[DFT-PBEsol] Al2FeIn (I4/mmm): magnetic moment = 0.11 Bohr magnetons per atom
[vdW-DF2] Co3CrTa2 (R-3m): enthalpy of formation = -0.18 eV atom⁻¹
[DFT-PBEsol] ordered BaMg2PSb0.5As0.5 (I4mm): elastic modulus C44 = -1.98 GPa
[DFT (r2SCAN)] ordered Ir3Si0.5Ge0.5 (I-42m), +2.25% [001] uniaxial strain: volume = 14.1 Å³ per atom
[optB88-vdW] ordered Sr0.5Ca0.5S0.5Se0.5 (R3m): volume = 26.7 Å³ per atom
[hybrid DFT (HSE06)] InGa2Sb3 (Pmm2): theoretical minimum direct energy gap = 0.450 eV
[DFT-PBEsol] ordered Cs0.75Rb0.25Br0.75I0.25 (Amm2): polycrystalline transverse sound velocity = 1.216 km s⁻¹, Debye temperature ΘD from the average sound velocity = 112.0 K
[DFT-PBEsol] As2B7Sb5 (R3m): me* = 0.30 m₀
[DFT (r2SCAN)] ordered CaHg0.5Zn0.5Se2 (R3m), keeping the Ca2HgZnS4 lattice: min. optical phonon freq. at Γ (imag. as negative) = -45.05 cm-1
[DFT-PBEsol] MgPb2S5Sn2 (R3m): average DOS within approximately ±0.2 eV of the Fermi level = 0.024 states/eV per atom
[PBE0] KPS (P2_1/m): theoretical minimum direct energy gap = 1.948 eV
[hybrid DFT (HSE06)] Al5As2N2P (R3m): volume = 16.9 Å³ per atom
[rVV10] Mo2Se6Ti (P3m1), (0001)-plane biaxial strain: -0.5%: theoretical energy gap = 0.00 eV
[DFT (r2SCAN)] fluorite-type AuIn2: enthalpy of formation = -0.31 eV atom⁻¹ [measured: formation enthalpy = -18 kcal/mol, or -0.26 eV/atom (298.15 K)]
[OFR2] Nb2Si6W (C222), keeping the V2WSi6 lattice: average DOS within approximately ±0.2 eV of the Fermi level = 0.300 states/eV per atom
[PBEsol+D3(BJ)] AgF6Sn (P-1), (001)-plane biaxial strain: +3%: average DOS within approximately ±0.2 eV of the Fermi level = 0.654 states/eV per atom